sphalerite-type BeO with Mg occupying 25% of the cation sublattice, zero stress, one Be36Mg12O48 special quasirandom structure (SQS); r²SCAN+rVV10; Bader charge of Be (average) 1.76 e; Bader charge of Mg (average) 1.72 e; Bader charge of O (average) -1.75 e